We ran PBE on Ba2ZrTiO6 (space group No. 123) (+2.4% uniaxial strain along [110], other dimensions held) and found that its conduction-band effective mass is 0.75 mₑ.
We ran SevenNet-0 (machine-learned potential) on AgAlTe2 (space group P3m1) and found that its lowest optical phonon frequency at Γ (imaginary shown as negative) is 37.27 cm-1.
We ran vdW-DF on SrTi2SnS6 (space group No. 123) (at 2 GPa) and found that its N(E) within ~0.2 eV of EF is 0.284 states/eV per atom.
When La2CuGa (space group P4/mmm) is calculated with revPBE+D3(BJ), the calculated bandgap energy is 0.00 eV.
When SrPbTi2O6 (space group No. 123) is calculated with SCAN, the ΔHf is -3.06 eV atom⁻¹.
We ran PBEsol on Tl2TaNbO6 (space group No. 123) and found that its cell length a is 4.035 Å, its lattice constant c is 8.071 Å, its density ρ is 9.838 g cm⁻³, its average nearest-neighbor distance is 2.183 Å, its shortest O–X distance (X in the first shell) is 2.016 Å and its d_max from O to its first coordination shell is 2.019 Å.
We ran PBEsol on Sr3SnTi2O9 (space group No. 65) and found that its hole effective mass (harmonic mean over directions) is 1.180 mₑ.
We ran MACE-MPA-0 (machine-learned potential) on TiMoC2 (space group No. 166) and found that its volume is 10.3 Å3/atom.
We ran vdW-DF-C09 on ScNbP2Br2 (space group No. 6) and found that its ΔHf is -1.06 eV atom⁻¹.
We ran LDA on SiPBr (space group No. 46) (+2% uniaxial strain along [001]) (remark: doubtful: it relaxed to a cell whose proportions differ from the given one's by over 8%) and found that its volume is 24.6 Å3/atom.
We ran PBEsol on a sheet of Bi2SeTe2 (+2% uniaxial strain in its plane, at right angles to a shortest lattice vector, other dimensions held) (remark: doubtful) and found that its CBM depth below vacuum is 5.13 eV.
We ran PET-OMat-S (machine-learned potential) on ThGeO4 (space group I41/a) (+1.5% biaxial strain in the (001) plane, other dimensions held) and found that its strain energy is 7.313 meV per atom and its average in-plane stress (σxx + σyy)/2 (tensile > 0) is 5.819 GPa.
We ran HSE06@PBE on an atomically thin sheet of Hf3Se5Te (+1.6% uniaxial strain along a shortest lattice vector) and found that its CBM depth below vacuum is 4.51 eV.
We ran MACE-MPA-0 (machine-learned potential) on CuPt-ordered GaAlAs2 (space group No. 160) and found that its volume is 23.5 Å3/atom.
When B2NP (space group Cmm2) (at 6 GPa) is calculated with PET-OMAD-S+D3(BJ) (machine-learned potential) (remark: without LO-TO splitting), the highest-frequency Γ mode without LO–TO splitting is 1277 cm-1.
We ran PBE on SnGeSi2O8 (space group P2/m) (+3% uniaxial strain along [010], other dimensions held) and found that its strain energy is 12.01 meV per atom and its uniaxial stress σ (positive in tension) is 13.45 GPa.
When TaWC2 (space group Pmm2) (+2% biaxial strain in the (001) plane) is calculated with PET-OMAD-S (machine-learned potential), the volume is 11.1 Å3/atom.
When SiSSe (space group No. 156) (on the lattice of GeSSe) is calculated with PBE+D3(BJ) (remark: without LO-TO splitting), the highest-frequency Γ mode without LO–TO splitting is 475 cm-1.
We ran mBJ on In2GaAlO6 (space group No. 146) (+2% uniaxial strain along [0001]) and found that its conduction-band effective mass is 0.32 mₑ.
We ran AM05 on alpha-CdSO4 (space group Pmn21) and found that its calculated bandgap energy is 3.02 eV.
When cadmoselite (cadmium selenide) (+1.6% biaxial strain in the (0001) plane, other dimensions held) is calculated with PET-MAD-S 1.6 (machine-learned potential) (remark: without LO-TO splitting), the highest-frequency Γ mode without LO–TO splitting is 175 cm-1.
We ran SevenNet-l3i5 (machine-learned potential) on GaNbC2 (space group No. 186) and found that its bulk modulus B0 is 211 GPa.
When hexagonal tungsten carbide (space group No. 187) is calculated with r²SCAN, the N(E) within ~0.2 eV of EF is 0.131 states/eV per atom.
We ran SCAN on BaSrTi2O6 (space group P4/mmm) (remark: doubtful: it includes the strain energy of another functional's geometry) and found that its ΔHf is -3.49 eV atom⁻¹.